Within DFT (LDA), Cd6S3SeTe2 in P3m1 (+1% biaxial strain in the (11-20) plane) is found to have a cell volume per atom of 27.6 Å³/atom.

hcp Ni was studied in DFT-PBEsol, where its magnetic moment equals 0.65 μB per atom. When Ni (Fm-3m) is measured, the saturation moment per atom is 0.6 μB (bulk).

Within HSE06@PBE, InBN$_{2}$ in P3m1 is found to have a calculated E$_{g}$ (direct) of 1.878 eV.

ordered Ga$_{0.5}$Al$_{0.5}$P in R3m ((0001)-plane biaxial strain: -3%) was studied in GFN1-xTB (tight binding), where its E$_{strained}$ − E$_{unstrained}$ equals 15.44 meV/atom and its mean in-plane normal stress in the tension-positive convention equals -3.807 GPa.